Compound & Space group & Theory & Result \\
\hline
Sr$_{10}$Al$_2$ClF$_{25}$ & Fd$\bar{3}$m & r2SCAN & shear modulus 37.1 GPa; Young modulus 95.7 GPa; Poisson's ratio 0.29; density ρ 4.35 g/cm^3; bulk modulus of elasticity 75.1 GPa; A$_U$ 0.00 \\
MnRh3Ga4 & P4/mmm & r2SCAN & mean Bader atomic volume of manganese 12.8 Å³; mean Bader atomic volume of rhodium 16.3 Å³; mean Bader atomic volume of gallium 11.9 Å³ \\